Simulation summary

- H2 adsorbed on the Ru(10-15) surface at an ethylbenzene precoverage of 2.4 nm⁻², 1.69 nm² cell, PhEt: ethylbenzene: optB88-vdW//rev-vdW-DF2 (remark: a rough estimate, and no saddle) ΔE_pen of the molecule through the layer, relative to the free gas-phase molecule 0.37 eV
- N2O adsorbed on the (111) face of iridium with an existing adlayer of 3.1 acac/nm², 1.61 nm² cell, acac: acetylacetonate: rev-vdW-DF2 (remark: the layer has a lower arrangement that the search missed; the search may have missed a lower arrangement of the layer; a rough estimate, and no saddle) ΔE_pen of the molecule through the layer, relative to the free gas-phase molecule 0.25 eV
- H2 adsorbed on CO-precovered Mo(110) with 12.5 CO per nm², lateral cell area: 1.12 nm²: optB88-vdW//rev-vdW-DF2 (remark: a rough estimate, and no saddle) ΔE_pen of the molecule through the layer, relative to the free gas-phase molecule 1.20 eV
- TiCl4 adsorbed on Al-terminated Al3Ti(110) precovered with 3.6 CH3CH(CH2)CH3 per nm², 1.4 nm² cell: RPBE//rev-vdW-DF2 (remark: a rough estimate, and no saddle) ΔE_pen of the molecule through the layer, relative to the free gas-phase molecule 2.63 eV
- Ti(CH3)Cl3 adsorbed on Si-terminated C54-TiSi2(111) precovered with 5.9 I per nm², 1.36 nm² cell: r2SCAN+rVV10//rev-vdW-DF2 (remark: the layer has a lower arrangement that the search missed; a rough estimate, and no saddle; the path's top lies elsewhere) ΔE_pen of the molecule through the layer, relative to the free gas-phase molecule 0.67 eV
- Ni(Me-amd)2 adsorbed on Al/Ni-terminated NiAl(110) precovered with 5.5 C2H5 per nm², 1.64 nm² cell, Me-amd: N,N'-dimethylacetamidinate: RPBE//rev-vdW-DF2 (remark: a rough estimate, and no saddle) ΔE_pen of the molecule through the layer, relative to the free gas-phase molecule 4.43 eV
- Al(N(CH3)2)3 adsorbed on Al-terminated θ-CuAl2(001) precovered with 8.2 Cl per nm², lateral cell area: 1.83 nm²: optB88-vdW//rev-vdW-DF2 (remark: a rough estimate, and no saddle; the path's top lies elsewhere) ΔE_pen of the molecule through the layer, relative to the free gas-phase molecule 0.95 eV
- TaBr5 on Si-terminated TaSi2(10-12) with a preadsorbed CH3 density of 6.5 × 10¹⁴ cm⁻², lateral cell area: 1.53 nm²: RPBE//rev-vdW-DF2 (remark: a rough estimate, and no saddle; the path's top lies elsewhere) ΔE_pen of the molecule through the layer, relative to the free gas-phase molecule 3.41 eV